Calculated properties

We ran DFT-PBEsol on a (100)-oriented surface of RuIr4 intermetallic (No. 87) (9.0 Å film) and found that its surface energy σ is 3.75 J/m2.
When C14 TiCr2 is calculated with DFT-HSE06, the computed bandgap energy is 0.00 eV.
We ran DFT-PBEsol on a (010)-oriented surface of Ca2Pd2Ga intermetallic (No. 15) (8.5 Å film) and found that its surface energy σ is 1.11 J/m2.
We ran r2SCAN+SOC on Hf2Zr2NbN5 (hafnium zirconium niobium nitride) (No. 5) and found that its density of states within about 0.4 eV of the Fermi energy is 0.345 states/eV per atom.